Relaxed structures from a DFT study of these cases, among others:
- a bilayer of GaSe-type GaInTe2 (Te-Ga-In-Te from the bottom) in AbbA BccB stacking; sites lettered from the bottom, anions in capitals
- a bilayer of GaSe-type GaInTe2 (Te-Ga-In-Te from the bottom) in AbbA CaaC stacking; sites lettered from the bottom, anions in capitals
- a bilayer of GaSe-type GaInTe2 (Te-Ga-In-Te from the bottom) midway between AbbA BccB and AbbA CaaC stacking; sites lettered from the bottom, anions in capitals
- a bilayer of GaSe-type GaInTe2 (Te-Ga-In-Te from the bottom) in AbbA AbbA stacking; sites lettered from the bottom, anions in capitals
- a bilayer of GaSe-type GaInTe2 (Te-Ga-In-Te from the bottom) sliding from AbbA BccB to AbbA CaaC stacking; sites lettered from the bottom, anions in capitals
- a bilayer of GaSe-type GaInTe2 (Te-Ga-In-Te from the bottom) with its upper layer shifted 1/6 of the cell's long diagonal from AbbA AbbA stacking; sites lettered from the bottom, anions in capitals
- a bilayer of GaSe-type GaInTe2 (Te-Ga-In-Te from the bottom) with its upper layer shifted 5/12 of the cell's long diagonal from AbbA AbbA stacking; sites lettered from the bottom, anions in capitals
- a bilayer of GaSe-type GaInTe2 (Te-Ga-In-Te from the bottom) with its upper layer shifted 7/12 of the cell's long diagonal from AbbA AbbA stacking; sites lettered from the bottom, anions in capitals

They can include metastable forms, forms that only their symmetry keeps from distorting, and reference structures, such as a clean host or a free molecule. Many lattices were held, and may come from another functional.

A free-standing sheet (1 Ga, 1 In and 2 Te atoms), relaxed in r2SCAN+rVV10 with the lattice free:
4
Lattice="3.6169 -2.0882 0 3.6169 2.0882 0 0 0 20" pbc="T T F"
Te 0 0 7.357
Ga 2.411 0 8.582
In 2.411 0 11.19
Te 0 0 12.642

A free-standing sheet (2 Ga, 2 In and 4 Te atoms), relaxed in r2SCAN+rVV10:
8
Lattice="3.6169 -2.0882 0 3.6169 2.0882 0 0 0 28" pbc="T T F"
Te 0 0 6.575
Ga 2.411 0 7.799
In 2.411 0 10.407
Te 0 0 11.862
Te 0 0 16.139
Ga 2.411 0 17.365
In 2.411 0 19.973
Te 0 0 21.425

A free-standing sheet (2 Ga, 2 In and 4 Te atoms), relaxed in r2SCAN+rVV10 with the layers' lateral shift held:
8
Lattice="3.6169 -2.0882 0 3.6169 2.0882 0 0 0 28" pbc="T T F"
Te 0.021 0 6.749
Ga 2.432 0 7.973
In 2.393 0 10.581
Te 7.21 0 12.036
Te 1.227 0 15.966
Ga 3.632 0 17.191
In 3.599 0 19.799
Te 1.187 0 21.251

A free-standing sheet (2 Ga, 2 In and 4 Te atoms), relaxed in r2SCAN+rVV10:
8
Lattice="3.6169 -2.0882 0 3.6169 2.0882 0 0 0 28" pbc="T T F"
Te 0 0 6.996
Ga 2.411 0 8.22
In 2.411 0 10.827
Te 0 0 12.281
Te 2.411 0 15.721
Ga 4.823 0 16.944
In 4.823 0 19.553
Te 2.411 0 21.005

A free-standing sheet (2 Ga, 2 In and 4 Te atoms), relaxed in r2SCAN+rVV10 with the layers' lateral shift held:
8
Lattice="3.6169 -2.0882 0 3.6169 2.0882 0 0 0 28" pbc="T T F"
Te 7.221 0 6.945
Ga 2.397 0 8.169
In 2.425 0 10.777
Te 0.014 0 12.231
Te 3.005 0 15.77
Ga 5.421 0 16.995
In 5.432 0 19.604
Te 3.021 0 21.056

A free-standing sheet (2 Ga, 2 In and 4 Te atoms), relaxed in r2SCAN+rVV10 with the layers' lateral shift held:
8
Lattice="3.6169 -2.0882 0 3.6169 2.0882 0 0 0 28" pbc="T T F"
Te 7.229 0 6.906
Ga 2.406 0 8.13
In 2.418 0 10.738
Te 0.004 0 12.192
Te 3.62 0 15.809
Ga 6.035 0 17.034
In 6.023 0 19.642
Te 3.612 0 21.094

A free-standing sheet (2 Ga, 2 In and 4 Te atoms), relaxed in r2SCAN+rVV10 with the layers' lateral shift held:
8
Lattice="3.6169 -2.0882 0 3.6169 2.0882 0 0 0 28" pbc="T T F"
Te 0.006 0 6.936
Ga 2.418 0 8.16
In 2.407 0 10.768
Te 7.225 0 12.222
Te 4.232 0 15.779
Ga 6.643 0 17.005
In 6.619 0 19.613
Te 4.208 0 21.065

A free-standing sheet (2 Ga, 2 In and 4 Te atoms), relaxed in r2SCAN+rVV10:
8
Lattice="3.6169 -2.0882 0 3.6169 2.0882 0 0 0 28" pbc="T T F"
Te 0 0 6.972
Ga 2.411 0 8.196
In 2.411 0 10.804
Te 0 0 12.257
Te 4.823 0 15.743
Ga 0 0 16.969
In 0 0 19.577
Te 4.823 0 21.029

A free-standing sheet (2 Ga, 2 In and 4 Te atoms), relaxed in r2SCAN+rVV10 with the layers' lateral shift held:
8
Lattice="3.6169 -2.0882 0 3.6169 2.0882 0 0 0 28" pbc="T T F"
Te 7.215 0 6.746
Ga 2.392 0 7.97
In 2.427 0 10.579
Te 0.022 0 12.033
Te 6.004 0 15.968
Ga 1.187 0 17.194
In 1.227 0 19.802
Te 6.05 0 21.254

A free-standing sheet (1 Ga, 1 In and 2 Te atoms), relaxed in r2SCAN+rVV10:
4
Lattice="3.6169 -2.0882 0 3.6169 2.0882 0 0 0 28" pbc="T T F"
Te 0 0 11.357
Ga 2.411 0 12.583
In 2.411 0 15.191
Te 0 0 16.643

A free-standing sheet (1 Ga, 1 In and 2 Te atoms), relaxed in rev-vdW-DF2 with the lattice free:
4
Lattice="3.6413 -2.1023 0 3.6413 2.1023 0 0 0 20" pbc="T T F"
Te 0 0 7.329
Ga 2.428 0 8.573
In 2.428 0 11.202
Te 0 0 12.669

A free-standing sheet (2 Ga, 2 In and 4 Te atoms), relaxed in rev-vdW-DF2:
8
Lattice="3.6413 -2.1023 0 3.6413 2.1023 0 0 0 28" pbc="T T F"
Te 0 0 6.573
Ga 2.428 0 7.816
In 2.428 0 10.446
Te 0 0 11.919
Te 0 0 16.083
Ga 2.428 0 17.33
In 2.428 0 19.96
Te 0 0 21.428

A free-standing sheet (2 Ga, 2 In and 4 Te atoms), relaxed in rev-vdW-DF2 with the layers' lateral shift held:
8
Lattice="3.6413 -2.1023 0 3.6413 2.1023 0 0 0 28" pbc="T T F"
Te 0.024 0 6.748
Ga 2.452 0 7.992
In 2.407 0 10.621
Te 7.256 0 12.094
Te 1.238 0 15.908
Ga 3.658 0 17.155
In 3.621 0 19.785
Te 1.193 0 21.252

A free-standing sheet (2 Ga, 2 In and 4 Te atoms), relaxed in rev-vdW-DF2:
8
Lattice="3.6413 -2.1023 0 3.6413 2.1023 0 0 0 28" pbc="T T F"
Te 0 0 7.006
Ga 2.428 0 8.248
In 2.428 0 10.879
Te 0 0 12.353
Te 2.428 0 15.651
Ga 4.855 0 16.897
In 4.855 0 19.527
Te 2.428 0 20.995

A free-standing sheet (2 Ga, 2 In and 4 Te atoms), relaxed in rev-vdW-DF2 with the layers' lateral shift held:
8
Lattice="3.6413 -2.1023 0 3.6413 2.1023 0 0 0 28" pbc="T T F"
Te 7.267 0 6.96
Ga 2.411 0 8.203
In 2.443 0 10.833
Te 0.017 0 12.306
Te 3.023 0 15.696
Ga 5.457 0 16.943
In 5.47 0 19.573
Te 3.043 0 21.041

A free-standing sheet (2 Ga, 2 In and 4 Te atoms), relaxed in rev-vdW-DF2 with the layers' lateral shift held:
8
Lattice="3.6413 -2.1023 0 3.6413 2.1023 0 0 0 28" pbc="T T F"
Te 7.276 0 6.92
Ga 2.421 0 8.163
In 2.436 0 10.793
Te 0.005 0 12.265
Te 3.644 0 15.736
Ga 6.075 0 16.983
In 6.064 0 19.613
Te 3.637 0 21.081

A free-standing sheet (2 Ga, 2 In and 4 Te atoms), relaxed in rev-vdW-DF2 with the layers' lateral shift held:
8
Lattice="3.6413 -2.1023 0 3.6413 2.1023 0 0 0 28" pbc="T T F"
Te 0.006 0 6.95
Ga 2.434 0 8.193
In 2.425 0 10.822
Te 7.273 0 12.294
Te 4.263 0 15.705
Ga 6.69 0 16.954
In 6.661 0 19.584
Te 4.234 0 21.052

A free-standing sheet (2 Ga, 2 In and 4 Te atoms), relaxed in rev-vdW-DF2:
8
Lattice="3.6413 -2.1023 0 3.6413 2.1023 0 0 0 28" pbc="T T F"
Te 0 0 6.991
Ga 2.428 0 8.234
In 2.428 0 10.863
Te 0 0 12.333
Te 4.855 0 15.664
Ga 0 0 16.914
In 0 0 19.544
Te 4.855 0 21.011

A free-standing sheet (2 Ga, 2 In and 4 Te atoms), relaxed in rev-vdW-DF2 with the layers' lateral shift held:
8
Lattice="3.6413 -2.1023 0 3.6413 2.1023 0 0 0 28" pbc="T T F"
Te 7.263 0 6.744
Ga 2.408 0 7.988
In 2.443 0 10.617
Te 0.023 0 12.09
Te 6.043 0 15.911
Ga 1.194 0 17.159
In 1.237 0 19.789
Te 6.092 0 21.256

A free-standing sheet (1 Ga, 1 In and 2 Te atoms), relaxed in rev-vdW-DF2:
4
Lattice="3.6413 -2.1023 0 3.6413 2.1023 0 0 0 28" pbc="T T F"
Te 0 0 11.33
Ga 2.428 0 12.574
In 2.428 0 15.203
Te 0 0 16.67

A free-standing sheet (1 Ga, 1 In and 2 Te atoms), relaxed in optB86b-vdW with the lattice free:
4
Lattice="3.6303 -2.0959 0 3.6303 2.0959 0 0 0 20" pbc="T T F"
Te 0 0 7.329
Ga 2.42 0 8.576
In 2.42 0 11.198
Te 0 0 12.67

A free-standing sheet (2 Ga, 2 In and 4 Te atoms), relaxed in optB86b-vdW:
8
Lattice="3.6303 -2.0959 0 3.6303 2.0959 0 0 0 28" pbc="T T F"
Te 0 0 6.575
Ga 2.42 0 7.821
In 2.42 0 10.445
Te 0 0 11.922
Te 0 0 16.079
Ga 2.42 0 17.329
In 2.42 0 19.953
Te 0 0 21.425

A free-standing sheet (2 Ga, 2 In and 4 Te atoms), relaxed in optB86b-vdW with the layers' lateral shift held:
8
Lattice="3.6303 -2.0959 0 3.6303 2.0959 0 0 0 28" pbc="T T F"
Te 0.025 0 6.754
Ga 2.446 0 8
In 2.398 0 10.624
Te 7.232 0 12.101
Te 1.236 0 15.901
Ga 3.648 0 17.15
In 3.608 0 19.774
Te 1.188 0 21.246

A free-standing sheet (2 Ga, 2 In and 4 Te atoms), relaxed in optB86b-vdW:
8
Lattice="3.6303 -2.0959 0 3.6303 2.0959 0 0 0 28" pbc="T T F"
Te 0 0 7.007
Ga 2.42 0 8.252
In 2.42 0 10.876
Te 0 0 12.355
Te 2.42 0 15.649
Ga 4.84 0 16.897
In 4.84 0 19.521
Te 2.42 0 20.994

A free-standing sheet (2 Ga, 2 In and 4 Te atoms), relaxed in optB86b-vdW with the layers' lateral shift held:
8
Lattice="3.6303 -2.0959 0 3.6303 2.0959 0 0 0 28" pbc="T T F"
Te 7.244 0 6.964
Ga 2.403 0 8.209
In 2.437 0 10.833
Te 0.017 0 12.31
Te 3.013 0 15.692
Ga 5.44 0 16.941
In 5.454 0 19.565
Te 3.034 0 21.037

A free-standing sheet (2 Ga, 2 In and 4 Te atoms), relaxed in optB86b-vdW with the layers' lateral shift held:
8
Lattice="3.6303 -2.0959 0 3.6303 2.0959 0 0 0 28" pbc="T T F"
Te 7.254 0 6.92
Ga 2.414 0 8.165
In 2.428 0 10.789
Te 0.004 0 12.266
Te 3.633 0 15.735
Ga 6.057 0 16.985
In 6.046 0 19.609
Te 3.626 0 21.081

A free-standing sheet (2 Ga, 2 In and 4 Te atoms), relaxed in optB86b-vdW with the layers' lateral shift held:
8
Lattice="3.6303 -2.0959 0 3.6303 2.0959 0 0 0 28" pbc="T T F"
Te 0.006 0 6.95
Ga 2.426 0 8.196
In 2.417 0 10.819
Te 7.251 0 12.295
Te 4.25 0 15.704
Ga 6.669 0 16.955
In 6.641 0 19.579
Te 4.221 0 21.051

A free-standing sheet (2 Ga, 2 In and 4 Te atoms), relaxed in optB86b-vdW:
8
Lattice="3.6303 -2.0959 0 3.6303 2.0959 0 0 0 28" pbc="T T F"
Te 0 0 6.99
Ga 2.42 0 8.236
In 2.42 0 10.86
Te 0 0 12.334
Te 4.84 0 15.664
Ga 0 0 16.915
In 0 0 19.54
Te 4.84 0 21.012

A free-standing sheet (2 Ga, 2 In and 4 Te atoms), relaxed in optB86b-vdW with the layers' lateral shift held:
8
Lattice="3.6303 -2.0959 0 3.6303 2.0959 0 0 0 28" pbc="T T F"
Te 7.24 0 6.751
Ga 2.399 0 7.996
In 2.437 0 10.62
Te 0.025 0 12.097
Te 6.023 0 15.904
Ga 1.189 0 17.154
In 1.235 0 19.778
Te 6.075 0 21.25

A free-standing sheet (1 Ga, 1 In and 2 Te atoms), relaxed in optB86b-vdW:
4
Lattice="3.6303 -2.0959 0 3.6303 2.0959 0 0 0 28" pbc="T T F"
Te 0 0 11.329
Ga 2.42 0 12.576
In 2.42 0 15.199
Te 0 0 16.671

A free-standing sheet (1 Ga, 1 In and 2 Te atoms), relaxed in LDA with the lattice free:
4
Lattice="3.5664 -2.0591 0 3.5664 2.0591 0 0 0 20" pbc="T T F"
Te 0 0 7.379
Ga 2.378 0 8.602
In 2.378 0 11.172
Te 0 0 12.62

A free-standing sheet (2 Ga, 2 In and 4 Te atoms), relaxed in LDA:
8
Lattice="3.5664 -2.0591 0 3.5664 2.0591 0 0 0 28" pbc="T T F"
Te 0 0 6.707
Ga 2.378 0 7.929
In 2.378 0 10.5
Te 0 0 11.952
Te 0 0 16.049
Ga 2.378 0 17.274
In 2.378 0 19.845
Te 0 0 21.293

A free-standing sheet (2 Ga, 2 In and 4 Te atoms), relaxed in LDA with the layers' lateral shift held:
8
Lattice="3.5664 -2.0591 0 3.5664 2.0591 0 0 0 28" pbc="T T F"
Te 0.016 0 6.876
Ga 2.394 0 8.097
In 2.364 0 10.669
Te 7.114 0 12.123
Te 1.206 0 15.879
Ga 3.577 0 17.105
In 3.553 0 19.677
Te 1.175 0 21.124

A free-standing sheet (2 Ga, 2 In and 4 Te atoms), relaxed in LDA:
8
Lattice="3.5664 -2.0591 0 3.5664 2.0591 0 0 0 28" pbc="T T F"
Te 0 0 7.181
Ga 2.378 0 8.401
In 2.378 0 10.973
Te 0 0 12.43
Te 2.378 0 15.574
Ga 4.755 0 16.799
In 4.755 0 19.372
Te 2.378 0 20.819

A free-standing sheet (2 Ga, 2 In and 4 Te atoms), relaxed in LDA with the layers' lateral shift held:
8
Lattice="3.5664 -2.0591 0 3.5664 2.0591 0 0 0 28" pbc="T T F"
Te 7.117 0 7.13
Ga 2.362 0 8.351
In 2.393 0 10.922
Te 0.016 0 12.377
Te 2.961 0 15.625
Ga 5.346 0 16.851
In 5.357 0 19.423
Te 2.979 0 20.871

A free-standing sheet (2 Ga, 2 In and 4 Te atoms), relaxed in LDA with the layers' lateral shift held:
8
Lattice="3.5664 -2.0591 0 3.5664 2.0591 0 0 0 28" pbc="T T F"
Te 7.127 0 7.078
Ga 2.372 0 8.299
In 2.385 0 10.871
Te 0.004 0 12.325
Te 3.568 0 15.676
Ga 5.95 0 16.903
In 5.94 0 19.475
Te 3.563 0 20.923

A free-standing sheet (2 Ga, 2 In and 4 Te atoms), relaxed in LDA with the layers' lateral shift held:
8
Lattice="3.5664 -2.0591 0 3.5664 2.0591 0 0 0 28" pbc="T T F"
Te 0.005 0 7.112
Ga 2.383 0 8.332
In 2.376 0 10.904
Te 7.125 0 12.357
Te 4.174 0 15.642
Ga 6.551 0 16.87
In 6.526 0 19.442
Te 4.148 0 20.89

A free-standing sheet (2 Ga, 2 In and 4 Te atoms), relaxed in LDA:
8
Lattice="3.5664 -2.0591 0 3.5664 2.0591 0 0 0 28" pbc="T T F"
Te 0 0 7.156
Ga 2.378 0 8.377
In 2.378 0 10.949
Te 0 0 12.401
Te 4.755 0 15.597
Ga 0 0 16.826
In 0 0 19.398
Te 4.755 0 20.846

A free-standing sheet (2 Ga, 2 In and 4 Te atoms), relaxed in LDA with the layers' lateral shift held:
8
Lattice="3.5664 -2.0591 0 3.5664 2.0591 0 0 0 28" pbc="T T F"
Te 7.12 0 6.873
Ga 2.365 0 8.094
In 2.387 0 10.666
Te 0.016 0 12.119
Te 5.926 0 15.882
Ga 1.175 0 17.108
In 1.205 0 19.68
Te 5.96 0 21.127

A free-standing sheet (1 Ga, 1 In and 2 Te atoms), relaxed in LDA:
4
Lattice="3.5664 -2.0591 0 3.5664 2.0591 0 0 0 28" pbc="T T F"
Te 0 0 11.38
Ga 2.378 0 12.602
In 2.378 0 15.173
Te 0 0 16.62

A free-standing sheet (2 Ga, 2 In and 4 Te atoms), relaxed in r2SCAN+rVV10 with the layers' lateral shift held:
8
Lattice="3.6169 -2.0882 0 3.6169 2.0882 0 0 0 28" pbc="T T F"
Te 3.614 2.067 6.844
Ga 2.408 -0.022 8.068
In 2.416 0.018 10.676
Te 3.619 -2.063 12.13
Te 3.619 0.501 15.871
Ga 6.033 0.508 17.096
In 6.024 0.54 19.704
Te 3.613 0.54 21.156
